GaAs, Si at the Ga position complexed with a Ga monovacancy, charge -2, atom: As with 3 Ga at 2.42 Å, 2.2 Å from the defect | r2SCAN ΔSCF (remark: such values missed their lab check; one k-point can split like atoms by about 0.3 eV) | core-level As 3d binding-energy shift (relative to the perfect crystal): -1.16 eV | initial-state part of the As 3d shift (relative to the perfect crystal): -1.15 eV | final-state (screening) part of the As 3d shift (relative to the perfect crystal): -0.01 eV